DFT results

## Si(100)-(2×1) slab fully H-capped at the dimers, one H per dimer atom, etch step H2O2(g) → H2O (near the surface, with no covalent bond to it) + O (on the site's own Ge and its neighbour Si), with the surface's Ge-Si (the named bond) parted (the first reaction of H2O2 near the Ge-Si dimer bond of (*Si)2(*SiH)GeH; Ge in place of the reacting Si atom), 1.18 nm² surface cell
ωB97M-V//r²SCAN+rVV10 results
remark: r2SCAN+rVV10 missed its lab check on barriers; another bond may react more easily
intrinsic barrier from the adsorbed state: 1.33 eV
ΔE_TS (relative to the separated reactants): 1.09 eV
activation energy of the reverse reaction: 5.83 eV
overall energy barrier (largest energy rise from any state to any later state): 1.33 eV

## α-cristobalite SiO2(101) terminated by 4.9 non-geminal single silanol groups per nm², reaction O-H* + Ni(acac)2 → O-Ni(acac)* + Hacac (first ligand exchange), 1.63 nm² surface cell
HSE06-D3(BJ)//r²SCAN+rVV10 results
remark: r2SCAN+rVV10 missed its lab check on barriers; a spin crossing wasn't calculated; its electronic state is in doubt
forward reaction barrier from the adsorbed state: 0.87 eV
energy of the transition state above the separated reactants: -0.58 eV
ΔE‡_rev (adsorbed products): 0.19 eV

## β-Si3N4(0001) with 6.0 × 10^14 cm⁻² NH2 and 6.0 × 10^14 cm⁻² NH, etch step (*N)2SiF2 + FNO(g) → (*N)SiF3 + *N(NO) (FNO breaking the Si-N back bond; once the site has reacted with 1 HF; the site also has a dative bond to *NH2), 1.50 nm² surface cell
rev-vdW-DF2//r²SCAN+rVV10 results
remark: r2SCAN+rVV10 missed its lab check on barriers; a lower path may exist
intrinsic barrier from the adsorbed state: 0.60 eV
ΔE_TS (relative to the separated reactants): 0.19 eV
activation energy of the reverse reaction: 0.72 eV
overall energy barrier (largest energy rise from any state to any later state): 0.60 eV

## TiN(100) (clean surface), reaction HfCp(NMe2)3 → Hf(C5H5)(NMe2)2* + NMe2* (HfCp(NMe2)3 = (cyclopentadienyl)tris(dimethylamido)hafnium), 1.16 nm² supercell
optB88-vdW//r²SCAN+rVV10 results
remark: r2SCAN+rVV10 missed its lab check on barriers; a higher saddle may lie on the way; crowded by its periodic images
transition-state energy relative to the adsorbed state: 0.89 eV
saddle-point energy relative to the isolated reactants: -1.06 eV

## Ge(100)-(2×1), with one H on each dimer atom, etch step (*Ge)2(*GeH)GeH + HF(g) → (*Ge)2(*GeH)GeF + H2(g) (HF replacing H), 1.28 nm² cell
rev-vdW-DF2//r²SCAN+rVV10 results
remark: r2SCAN+rVV10 missed its lab check on barriers
ΔE‡ relative to the adsorbed reactants: 1.29 eV
ΔE_TS vs. isolated reactants: 1.09 eV
ΔE‡_rev (adsorbed products → TS): 1.55 eV

## otherwise H-covered Si(001)-2×1, reaction SiH3CH3(g) → SiH3* + CH3* (dissociative adsorption) at the two atoms of one dimer (bare Ge and bare Ge), 2.36 nm² cell
ωB97M-V//r²SCAN+rVV10 with a CCSD(T) cluster correction results
remark: r2SCAN+rVV10 missed its lab check on barriers
forward reaction barrier from the adsorbed state: 1.54 eV
energy of the transition state above the separated reactants: 1.04 eV
activation energy of the reverse reaction: 2.90 eV
overall activation energy, largest rise from any state to a later one: 1.54 eV

## amorphous Al2O3 with 7.2 OH per nm², reaction C3H9OSi* + H2O → C3H10OSi + OH* at a full inhibitor layer of (dimethylamino)trimethylsilane (bound by SiMe3(NMe2) + H* → SiC3H9* + C2H7N; 2.7 per nm²), 1.11 nm² cell
optB88-vdW//r²SCAN+rVV10 results
remark: r2SCAN+rVV10 missed its lab check on layers' densities and losses; a higher saddle may lie on the way; one patch of a glass that a learned potential made; other bonds change too; the slab has a lower form
transition-state energy relative to the adsorbed state: 1.28 eV
saddle-point energy relative to the isolated reactants: 0.47 eV